First-principles data

clean (0001) surface of hexagonal La2O3, S atom (in SH; bonded to H, and to 3 La of the surface) of reacted H2S (split into SH (on La) and H (on O)), surface coverage 0.83 nm⁻² by HSE06 ΔSCF on r2SCAN+rVV10 geometries (remark: its lab check passed, but had no case like this; other products may be lower; a little less sure, as it converged slowly) → binding energy Eb of the sulfur 2p3/2 level with respect to the vacuum level of the surface without adsorbates (calibrated to one measured line) 166.11 eV